r²SCAN+rVV10 gives one Nb atom on free-standing monolayer 1H-WSe2 with two neighbouring Se vacancies in the upper face (at the transition state for passing through) (remark: the spin state depends on the k-mesh; the top is a crossing of two electronic states) a Hirshfeld magnetic moment of Nb of 0.76 μ_B and a total magnetization of 1 μ_B.